MACE-MPA-0 (machine-learned potential) gives In₃Al₂P₃Sb₂ (Imm2, no. 44) (-0.5% [100] uniaxial strain) an energy relative to the unstrained cell of 0.155 meV/atom and a uniaxial stress, positive in tension of -0.362 GPa.
DFT-PBEsol predicts that Zr2WTi2C5 (R-3m) (at 12 GPa) has a density of states within about 0.4 eV of the Fermi level of 0.252 states/eV per atom.